Calculated properties

According to DFT-r2SCAN, NaOs2F11 (I4/mcm) has a net moment of 0.00 μB per atom.
At the DFT-r2SCAN level, In4Pt3RhSr2 (P-4m2) shows an electrons per atom (filled shells, Rh 4d) of 8.6, a band centre from the Fermi level (filled shells, Rh 4d) of -1.95 eV, an electrons per atom (filled shells, Pt 5d) of 9.2, a band centre from the Fermi level (filled shells, Pt 5d) of -3.19 eV, an electrons per atom (filled shells, In 5s) of 1.3 and a band centre from the Fermi level (filled shells, In 5s) of -5.86 eV.
At the DFT-r2SCAN level, Zn12Ag3Ti (P4/mmm) shows a mean Bader basin volume (Ti) of 11.3 Å³, a mean Bader basin volume (Ag) of 17.8 Å³ and a mean Bader basin volume (Zn) of 14.3 Å³.
At the r2SCAN shifted to the HSE06 gap level, NaB13C2 (Imma) shows a refractive index at 589 nm (along a) of 2.59, a refractive index at 589 nm (along b) of 2.77 and a refractive index at 589 nm (along c) of 2.62.
According to DFT-r2SCAN, Al2PtNi5 (Pbam) has a nearest neighbours (Ni–Al) of 2.47 Å, a nearest neighbours (Ni–Ni) of 2.48 Å and a nearest neighbours (Pt–Al) of 2.56 Å.
At the DFT-HSE06 level, C16H12N2O2 (P2_1/c) shows a calculated band gap of 2.69 eV.
According to r2SCAN shifted to the HSE06 gap, RhMgSr2O5 (Cmc2_1) has a refractive index at 589 nm (along a) of 0.25, a refractive index at 589 nm (along b) of 2.46 and a refractive index at 589 nm (along c) of 2.11.
At the DFT-r2SCAN level, BiScTaO6 (P42nm) shows a quadrupole coupling size (Sc) of 14.0 MHz, a highest NQR line (Sc) of 2.98 MHz, a field gradient Vzz (Ta) of -13.5 ×10²¹ V/m², a field gradient's asymmetry (Ta) of 0.88, a quadrupole coupling size (Ta) of 1032 MHz and a highest NQR line (Ta) of 203 MHz.
At the DFT-r2SCAN level, Mg2NiPd9 (P4/mmm) shows a nearest neighbours (Ni–Pd) of 2.69 Å, a nearest neighbours (Pd–Pd) of 2.69 Å and a nearest neighbours (Mg–Pd) of 2.75 Å.
At the DFT-r2SCAN level, Ga11ZnTi4 (P4mm) shows a calculated band gap of 0.00 eV.
At the DFT-r2SCAN level, GaZn2Pd4Hf (P4/mmm) shows a plasma frequency of 5.62 eV, a rms Fermi velocity of 6.42 ×10⁵ m/s, a resistivity times mean free path of 10.8 ×10⁻¹⁶ Ω m², a lowest plasma frequency of 4.21 eV, a highest plasma frequency of 6.21 eV and a resistivity times mean free path along best axis of 9.28 ×10⁻¹⁶ Ω m².
At the r2SCAN+rVV10 level, YLa3P4 (Cmmm) shows a mean Bader charge (La) of 1.70 e, a mean Bader charge (Y) of 1.88 e and a mean Bader charge (P) of -1.75 e.